Within DFT (r2SCAN), PaNiGe (space group F-43m) is found to have an average volume per atom of 19 A^3/atom.
Ba3Y2Fe3O12 (space group P1) was studied in r2SCAN+U, where its average volume per atom equals 14 A^3/atom.